r2SCAN+rVV10 shifted to the HSE06 gap gives BiSe2 (bismuth selenide) (space group C2/m) a refractive index extrapolated to infinite wavelength of 3.77, an electronic contribution to the dielectric constant of 14.2, a refractive index at 589 nm of 4.16, a birefringence Δn at long wavelengths of 0.413, an optical birefringence at 589 nm of 0.849 and a direct absorption onset at α = 1 μm⁻¹ of 1.04 eV.
r2SCAN+U shifted to the HSE06 gap gives LiMgMoCl6 (lithium magnesium molybdenum chloride) (space group P-31c) a refractive index extrapolated to infinite wavelength of 1.89, an electronic contribution to the dielectric constant of 3.57, a refractive index at 589 nm of 1.94, a birefringence Δn at long wavelengths of 0.028, an optical birefringence at 589 nm of 0.032 and an Abbe value of 25.
r2SCAN shifted to the HSE06 gap predicts that Cu3PSe2S2 (space group Pmn21) has a refractive index extrapolated to infinite wavelength of 2.99, an electronic contribution to the dielectric constant of 8.97, a refractive index at 589 nm of 3.51, a birefringence Δn at long wavelengths of 0.133, an optical birefringence at 589 nm of 0.382 and a direct absorption onset at α = 1 μm⁻¹ of 1.69 eV.
r2SCAN+U shifted to the HSE06 gap predicts that RbVO(PO4) (space group P212121) has a refractive index extrapolated to infinite wavelength of 1.65, an electronic contribution to the dielectric constant of 2.72, a refractive index at 589 nm of 1.67, a birefringence Δn at long wavelengths of 0.127, an optical birefringence at 589 nm of 0.136 and an Abbe value of 47.
r2SCAN shifted to the HSE06 gap gives Nb5O12F (space group Pmma) a refractive index extrapolated to infinite wavelength of 2.34, an electronic contribution to the dielectric constant of 5.49, a refractive index at 589 nm of 2.44, a birefringence Δn at long wavelengths of 0.414, an optical birefringence at 589 nm of 0.494 and an Abbe value of 18.
r2SCAN shifted to the HSE06 gap predicts that NaLa2RuO6 (space group P21/c) has a refractive index extrapolated to infinite wavelength of 2.22, an electronic contribution to the dielectric constant of 4.92, a refractive index at 589 nm of 2.33, a birefringence Δn at long wavelengths of 0.050, an optical birefringence at 589 nm of 0.068 and an Abbe value of 12.
r2SCAN+rVV10 shifted to the HSE06 gap gives CsFe2Se3 (cesium iron selenide) (space group Cmcm) a refractive index extrapolated to infinite wavelength of 2.53, an electronic contribution to the dielectric constant of 6.40, a refractive index at 589 nm of 3.03, a birefringence Δn at long wavelengths of 0.370, an optical birefringence at 589 nm of 0.631 and a direct absorption onset at α = 1 μm⁻¹ of 2.27 eV.
r2SCAN shifted to the HSE06 gap gives ordered Cs0.8Rb0.2F (space group I4/m) a refractive index extrapolated to infinite wavelength of 1.51, an electronic contribution to the dielectric constant of 2.27, a refractive index at 589 nm of 1.52, a birefringence Δn at long wavelengths of 0.000, an optical birefringence at 589 nm of 0.000 and an Abbe value of 78.
r2SCAN shifted to the HSE06 gap predicts that ordered Rb0.5K1.5ZnH4 (space group P-3m1) has a refractive index extrapolated to infinite wavelength of 1.65, an electronic contribution to the dielectric constant of 2.72, a refractive index at 589 nm of 1.69, a birefringence Δn at long wavelengths of 0.023, an optical birefringence at 589 nm of 0.032 and an Abbe value of 22.
r2SCAN+rVV10 shifted to the HSE06 gap predicts that Tl3La2NpTe6 (space group C2/m) has a refractive index extrapolated to infinite wavelength of 3.03, an electronic contribution to the dielectric constant of 9.17, a refractive index at 589 nm of 3.53, a birefringence Δn at long wavelengths of 0.074, an optical birefringence at 589 nm of 0.018 and a direct absorption onset at α = 1 μm⁻¹ of 1.74 eV.
r2SCAN+U shifted to the HSE06 gap gives RbCeCoO4 (rubidium cerium cobalt oxide) (space group P2_1/m) a refractive index extrapolated to infinite wavelength of 2.01, an electronic contribution to the dielectric constant of 4.04, a refractive index at 589 nm of 2.12, a birefringence Δn at long wavelengths of 0.248, an optical birefringence at 589 nm of 0.305 and an Abbe value of 11.
r2SCAN+rVV10 shifted to the HSE06 gap predicts that GdPoI (space group Pmmn) has a refractive index extrapolated to infinite wavelength of 2.63, an electronic contribution to the dielectric constant of 6.94, a refractive index at 589 nm of 3.19, a birefringence Δn at long wavelengths of 0.322, an optical birefringence at 589 nm of 0.788 and a direct absorption onset at α = 1 μm⁻¹ of 2.08 eV.
r2SCAN+rVV10 shifted to the HSE06 gap gives BaEuI2F2 (space group P4mm) a refractive index extrapolated to infinite wavelength of 1.87, an electronic contribution to the dielectric constant of 3.50, a refractive index at 589 nm of 1.91, a birefringence Δn at long wavelengths of 0.030, an optical birefringence at 589 nm of 0.031 and an Abbe value of 32.
r2SCAN+rVV10 shifted to the HSE06 gap gives Rb4EuBr6 (space group R-3c) a refractive index extrapolated to infinite wavelength of 1.63, an electronic contribution to the dielectric constant of 2.65, a refractive index at 589 nm of 1.65, a birefringence Δn at long wavelengths of 0.007, an optical birefringence at 589 nm of 0.008 and an Abbe value of 35.
r2SCAN+rVV10 shifted to the HSE06 gap gives C10H11NTe (space group P-1) a refractive index extrapolated to infinite wavelength of 1.87, an electronic contribution to the dielectric constant of 3.48, a refractive index at 589 nm of 1.93, a birefringence Δn at long wavelengths of 0.278, an optical birefringence at 589 nm of 0.335 and an Abbe value of 17.
r2SCAN+rVV10 shifted to the HSE06 gap predicts that K3Sm2TbSe6 (potassium samarium terbium selenide) (space group C2/m) has a refractive index extrapolated to infinite wavelength of 2.29, an electronic contribution to the dielectric constant of 5.25, a refractive index at 589 nm of 2.44, a birefringence Δn at long wavelengths of 0.134, an optical birefringence at 589 nm of 0.186 and an Abbe value of 10.
r2SCAN+rVV10 shifted to the HSE06 gap gives C6H10N4 (space group P21/c) a refractive index extrapolated to infinite wavelength of 1.87, an electronic contribution to the dielectric constant of 3.50, a refractive index at 589 nm of 1.93, a birefringence Δn at long wavelengths of 0.367, an optical birefringence at 589 nm of 0.433 and an Abbe value of 18.
r2SCAN shifted to the HSE06 gap predicts that Ho2Te4O11 (space group C2/c) has a refractive index extrapolated to infinite wavelength of 2.09, an electronic contribution to the dielectric constant of 4.35, a refractive index at 589 nm of 2.14, a birefringence Δn at long wavelengths of 0.235, an optical birefringence at 589 nm of 0.262 and an Abbe value of 27.
r2SCAN+U shifted to the HSE06 gap predicts that YCoB5O10 (space group P21/c) has a refractive index extrapolated to infinite wavelength of 1.75, an electronic contribution to the dielectric constant of 3.06, a refractive index at 589 nm of 1.76, a birefringence Δn at long wavelengths of 0.038, an optical birefringence at 589 nm of 0.039 and an Abbe value of 70.
r2SCAN shifted to the HSE06 gap gives Li6SeO6 (space group R-3) a refractive index extrapolated to infinite wavelength of 1.73, an electronic contribution to the dielectric constant of 3.01, a refractive index at 589 nm of 1.76, a birefringence Δn at long wavelengths of 0.030, an optical birefringence at 589 nm of 0.034 and an Abbe value of 42.
r2SCAN shifted to the HSE06 gap predicts that KPtIO6 (space group P312) has a refractive index extrapolated to infinite wavelength of 1.97, an electronic contribution to the dielectric constant of 3.88, a refractive index at 589 nm of 2.03, a birefringence Δn at long wavelengths of 0.228, an optical birefringence at 589 nm of 0.266 and an Abbe value of 22.
r2SCAN+rVV10 shifted to the HSE06 gap gives C10H10Cl2N2OS (space group P-1) a refractive index extrapolated to infinite wavelength of 1.84, an electronic contribution to the dielectric constant of 3.37, a refractive index at 589 nm of 1.90, a birefringence Δn at long wavelengths of 0.413, an optical birefringence at 589 nm of 0.500 and an Abbe value of 15.
r2SCAN shifted to the HSE06 gap predicts that Rb4Nb2Si8O23 (space group P-1) has a refractive index extrapolated to infinite wavelength of 1.63, an electronic contribution to the dielectric constant of 2.67, a refractive index at 589 nm of 1.65, a birefringence Δn at long wavelengths of 0.044, an optical birefringence at 589 nm of 0.047 and an Abbe value of 51.
r2SCAN shifted to the HSE06 gap gives Y4Hf3O12 (yttrium hafnium oxide) (space group P-1) a refractive index extrapolated to infinite wavelength of 1.97, an electronic contribution to the dielectric constant of 3.88, a refractive index at 589 nm of 2.00, a birefringence Δn at long wavelengths of 0.031, an optical birefringence at 589 nm of 0.034 and an Abbe value of 48.
r2SCAN shifted to the HSE06 gap gives Zn2PaPuO8 (zinc protactinium plutonium oxide) (space group Cmmm) a refractive index extrapolated to infinite wavelength of 2.33, an electronic contribution to the dielectric constant of 5.43, a refractive index at 589 nm of 2.55, a birefringence Δn at long wavelengths of 0.308, an optical birefringence at 589 nm of 0.443 and a direct absorption onset at α = 1 μm⁻¹ of 2.34 eV.
r2SCAN shifted to the HSE06 gap predicts that BaLu2S4 (barium lutetium sulfide) (space group Pnma) has a refractive index extrapolated to infinite wavelength of 2.35, an electronic contribution to the dielectric constant of 5.52, a refractive index at 589 nm of 2.46, a birefringence Δn at long wavelengths of 0.047, an optical birefringence at 589 nm of 0.060 and a direct absorption onset at α = 1 μm⁻¹ of 3.49 eV.
r2SCAN shifted to the HSE06 gap predicts that Cs4ThMo4O16 (space group P2/c) has a refractive index extrapolated to infinite wavelength of 1.87, an electronic contribution to the dielectric constant of 3.49, a refractive index at 589 nm of 1.91, a birefringence Δn at long wavelengths of 0.009, an optical birefringence at 589 nm of 0.010 and an Abbe value of 32.
r2SCAN shifted to the HSE06 gap predicts that Rb5LaMo4O16 (space group P2/m) has a refractive index extrapolated to infinite wavelength of 1.83, an electronic contribution to the dielectric constant of 3.34, a refractive index at 589 nm of 1.86, a birefringence Δn at long wavelengths of 0.033, an optical birefringence at 589 nm of 0.035 and an Abbe value of 34.
r2SCAN+rVV10 shifted to the HSE06 gap gives C10H11BrN3O3Re (space group P-1) a refractive index extrapolated to infinite wavelength of 1.86, an electronic contribution to the dielectric constant of 3.45, a refractive index at 589 nm of 1.91, a birefringence Δn at long wavelengths of 0.126, an optical birefringence at 589 nm of 0.144 and an Abbe value of 21.
r2SCAN shifted to the HSE06 gap predicts that Ba3CaPa2N6 (space group C2/m) has a refractive index extrapolated to infinite wavelength of 2.64, an electronic contribution to the dielectric constant of 6.97, a refractive index at 589 nm of 2.98, a birefringence Δn at long wavelengths of 0.045, an optical birefringence at 589 nm of 0.067 and a direct absorption onset at α = 1 μm⁻¹ of 1.47 eV.
r2SCAN+rVV10 shifted to the HSE06 gap predicts that diaboleite (Pb2Cu(OH)4Cl2) has a refractive index extrapolated to infinite wavelength of 1.86, an electronic contribution to the dielectric constant of 3.46, a refractive index at 589 nm of 1.89, a birefringence Δn at long wavelengths of 0.064, an optical birefringence at 589 nm of 0.074 and an Abbe value of 37. Experimentally, Pb2Cu(OH)4Cl2 (P4mm) has a refractive index of 1.98 (diaboleite, single crystal).
r2SCAN shifted to the HSE06 gap gives Ba3LaV3O12 (barium lanthanum vanadium oxide) (space group Cm) a refractive index extrapolated to infinite wavelength of 1.98, an electronic contribution to the dielectric constant of 3.93, a refractive index at 589 nm of 2.03, a birefringence Δn at long wavelengths of 0.035, an optical birefringence at 589 nm of 0.038 and an Abbe value of 31.